ordered Sn0.2Si0.8C [R3m, No. 160], biaxially strained by +2.4% in the (10-10) plane, cell otherwise fixed by PET-OMAD-S (machine-learned potential) → strain energy per atom 19.33 meV/atom, ⟨σ_∥⟩ (tension positive) 10.78 GPa
TiMoC2 [R-3m], at 9 GPa by PBE → average DOS within approximately ±0.2 eV of the Fermi level 0.328 states/eV per atom, avg. Fermi velocity v_F 5.291 10⁵ m/s
NaTaSeS [P-6m2, No. 187] by MS2 → CBM effective mass 0.48 m_0
SnOS [P213, No. 198], under uniaxial strain of +3% in the [110] direction, other dimensions fixed by PBE → strain energy per atom 4.404 meV/atom, longitudinal stress in uniaxial tension (+) or compression (−) 2.642 GPa